First-principles data

| Formula | Space group | Theory | Formation energy from the elements [eV/atom] |
|---|---|---|---|
| monoclinic C₁₃H₁₃FO₄ | P2₁ | r2SCAN+rVV10 | -0.3 |
| B2 PdZn | Pm-3m | r2SCAN | -0.6 |
| tetragonal La₄FeBi₂ | I4/mmm | r2SCAN+rVV10 | -0.7 |
| BaSr3Pt | Cmc21 | r2SCAN+rVV10 | -0.4 |
| K2AcPuS4 | P2/m | r2SCAN+rVV10 | -2.1 |
| orthorhombic Mg₂Pd₈Se | Immm | r2SCAN | -0.4 |
| monoclinic PdNpI₆ | C2/m | r2SCAN+rVV10 | -0.8 |
| NiPdV2O8 | P-3m1 | r2SCAN+U | -1.6 |